According to HSE06 hybrid DFT, an adatom of O on free-standing monolayer WS2 (2H) under 2% biaxial compression (remark: such sites, shapes and spins missed their lab check) has an out-of-plane height of O above the monolayer's outer atomic plane in the -1 charge state of 1.48 angstrom and a q_Bader(O), charge state -1 of -1.27 e.

According to HSE06-D3(BJ)//r2SCAN+rVV10, the reaction [C4H8O]H* + Ru(EtCp)2 → [C4H8O]Ru(EtCp)* + EtCpH (Ru(EtCp)2 = bis(ethylcyclopentadienyl)ruthenium) at a full inhibitor layer of butanal (bound by butanal + H* → C4H9O*; 3.0 per nm²), less one molecule per cell, on hydroxylated m-ZrO₂(1̄11) with 4.5 bridging OH/nm² (1.33 nm² supercell) (remark: not checked against measurements; the separated products may be too high) has a ΔE_r for non-interacting reactants going to non-interacting products of 1.88 eV.

At the r2SCAN-D4//ωB97X-D3(BJ) level, the gas-phase formation of NbClI₄ and SiH₂ClI from NbI₅ and SiH₂Cl₂ via ligand exchange (remark: not checked against measurements) shows an enthalpy change from reactants to products at 298 K of 4.0 kJ mol⁻¹.

According to CCSD(T)//ωB97X-D3(BJ), electron-impact dissociative attachment of SnI₄ gas forming SnI₃ and I⁻ (remark: not checked against measurements) has a reaction threshold energy from thermochemistry at 0 K of -0.69 eV.

At the LC-ωPBE-D3(BJ)/SMD//B3LYP-D4 with no outer waters level, [Y(H₂O)₈]³⁺(aq) + NH₃(aq) ⇌ [Y(NH₃)(H₂O)₇]³⁺(aq) + H₂O (remark: the same calculation in ωB97M-V/SMD missed its lab check; the method's mean absolute error on like measurements is 8.8 log units) shows a base-10 logarithm of the binding constant K at 25 °C of 2.2.

At the PBEsol + Boltzmann transport with a constant relaxation time level, Re₃P₄ (space group #12) (r²SCAN geometry, b < c < a setting) (remark: the same calculation in r2SCAN missed its lab check on Hall coefficients for a constant mean free path; the mean Hall coefficient's sign depends on the scattering that is assumed; so anisotropic that a polycrystal's value can lie far from the mean) shows a directional mean of the ordinary Hall coefficient for ω_cτ ≪ 1 at 295 K (R_H < 0 for electrons) of -0.322 ×10⁻¹⁰ m³/C.

According to r2SCAN meta-GGA, an In atom (with a share of the trapped electrons; neighbours O at 2.18, 2.22, 2.25, 2.25 and 2.34 Å; nearest metal In at 3.04 Å; 5.46 Å from the defect) at interstitial H (charge -1; as a hydroxyl; nearest metals Zn at 2.6 Å, Zn at 2.7 Å, In at 2.7 Å, In at 2.9 Å and Zn at 3.4 Å) in a-InGaZnO₄ (remark: not checked against measurements; a learned potential made the glass; it may ionize in a larger cell; metals trap two of the electrons, and in HSE06 such forms are almost never as stable as charge +1; without the cell's charged background, about 0.2 eV higher per unit of positive charge; with the core hole its sign may differ) has an initial-state In 1s core-level binding energy shift relative to the In average in the defect-free film of 0.28 eV and an initial-state chemical shift of the In 1s XPS binding energy from the same atom's defect-free value of -0.07 eV.

According to PBEsol on r2SCAN geometries, glide on (111) with slip vector 1/2[11̄0] in TiAl (space group #123) (ε_⊥ = −3% (tension positive), energies as enthalpies at the resulting constant normal stress) (remark: not checked against measurements) has an unstable SFE with both in-plane and out-of-plane relaxation of 540 mJ/m².

According to DFT (PBEsol), the band of the rock of CH3 bonded to Si (the highest in wavenumber of 3 such; 3 modes per cell) at the reacting site after the step Si-H* + SiMe3(NMe2) → Si-SiMe3* + HNMe2 on Si(111) with a full monolayer of H in on-top sites (cell area 1.2 nm²) (remark: not checked against measurements; the product may have lower forms) has an infrared intensity per cell for polarization perpendicular to the surface of 67 km/mol.

At the ωB97M-V//ωB97X-D3(BJ) level, gaseous Hf(OH) (name: hydroxohafnium) (remark: spin-contaminated) shows a cation energy change on optimisation from the neutral molecule's geometry of -0.14 eV.

According to ωB97X-D3(BJ), the reactant complex of the gas-phase reaction CH3C(O)OH + SiH(OSiH3)3 → H2 + Si(OSiH3)3(OC(O)(CH3)) (singlet; second reactant: a molecular model of a hydride; surface modeled: silica) has a separation of the silicon and oxygen atoms between which the reaction forms a bond of 3.00 angstrom and a Mayer bond order (MBO) of the Si–O bond created during the reaction of 0.06.

At the HSE06-D3(BJ)//r2SCAN+rVV10 level, the reaction O-H* + Ir(EtCp)(cod) → O-Ir(cod)* + EtCpH (first ligand exchange; cod = 1,5-cyclooctadiene) on hydroxylated (101) surface of α-cristobalite SiO₂, 4.9 OH nm⁻², all single silanols (1.63 nm² surface cell) (remark: r2SCAN+rVV10 missed its lab check on barriers; the saddle may be that of another motion) shows an energy barrier measured from the adsorbed state of 1.55 eV, an apparent activation energy (TS relative to the separated reactants) of 0.51 eV, a reverse reaction barrier relative to the adsorbed product state of 0.46 eV and an overall activation energy, largest rise from any state to a later one, with desorption included of 2.54 eV.

At the LC-ωPBE-D3(BJ)/SMD//B3LYP-D4 level, the aqueous reaction HCl + Ge(OH)2(SiH3)2 → GeCl(OH)2(SiH3) + SiH4 (undissociated molecules at 1 mol/L in pure water, no explicit solvent) (remark: checked against only a few measurements) shows a Gibbs free energy change for the reaction at 25 °C of -68.9 kJ mol⁻¹.

According to r2SCAN+rVV10 + transition-state theory with a kT/h prefactor, a Si dangling bond (backed by two N and one O) near the interface of Si4O5N2 on Si(001) (4.1 Å into the amorphous Si4O5N2 from interface 1, total charge 0, reaction: Si-Cl + H2O → Si-OH + HCl) (remark: one path at one site in one model; an end point may not be fully relaxed; the path dips below its start; not checked against measurements) has a log10 of the forward rate constant (s⁻¹) from the ZPE-corrected barrier at 125 °C of 4.3 and a log10 of the forward rate constant (s⁻¹) from the ZPE-corrected barrier at 400 °C of 8.1.

According to LAK on r2SCAN geometries, a Ga atom (bonded to 6 O; to 5 O without the defect; 3.98 Å from the defect) at an O vacancy (charge +2; the missing O was bonded to 3 Ga; nearest metals Ga at 2.1 Å, Ga at 2.4 Å, Ga at 3.0 Å, Ga at 3.2 Å and Ga at 3.5 Å) in a-Ga₂O₃ (remark: such values missed their lab check; a learned potential made the glass; the structure isn't a minimum in HSE06; includes a lasting rearrangement of the glass) has a nuclear quadrupole coupling constant C_Q of ⁷¹Ga of 18.1 MHz.

At the r2SCAN meta-GGA level, an O atom (bonded to 1 In and 2 Ga; 3.17 Å from the defect) at interstitial H (charge +1; as a hydroxyl; nearest metals Zn at 2.5 Å, In at 2.7 Å, Zn at 2.8 Å, Ga at 3.0 Å and Zn at 3.0 Å) in In-Ga-Zn oxide (amorphous, 1:3:2 metal atomic ratio) (remark: such values missed their lab check; a learned potential made the glass) shows a ¹⁷O quadrupole coupling C_Q (eQV_zz/h) of 5.15 MHz and a quadrupole asymmetry parameter η of 0.29.